DFT results

tetragonal scheelite BiVO<sub>4</sub> [I4<sub>1</sub>/a, tetragonal]; evGW@r2SCAN; theoretical band gap: 4.10 eV